an O vacancy near the interface of SiO2 on Si(111) (2.2 Å into the amorphous SiO2 from interface 2, at a site bonded to 2 Si) was studied in HISS (remark: one site in one model; shallow levels aren't counted), where its charge state stable for all Fermi levels in the Si band gap equals 0.00 e.

Within r²SCAN, missing O atom near the interface of a HfSiO4 film on Si(001) (lower Si(001)/HfSiO4 interface (no. 2), 4.4 Å into the amorphous HfSiO4, site bonded to 1 Hf + 2 Si) (remark: one site in one model; shallow levels aren't counted; includes a wider rearrangement of the stack) is found to have a charge state stable for all Fermi levels in the Si band gap of 0.00 e.